Simulation summary

## wurtzite gallium nitride in P6_3mc, Ta at an interstitial site (Ta_i), in the q = +3 charge state
DFT-r2SCAN results
on-site force constant of Ta (softest direction): 16.8 eV/Å²
on-site force constant of Ta (intermediate direction): 31.7 eV/Å²
on-site force constant of Ta (stiffest direction): 42.7 eV/Å²